Calculated properties

Crystal & Space group & System & Functional & Density of states within about 0.2 eV of the Fermi energy [states/eV per atom] \\
\hline
Y-Ni-Cu compound YNi$_2$Cu$_4$ & I4/mmm & (101) face, 7.6 Å film & DFT-LDA & 0.651 \\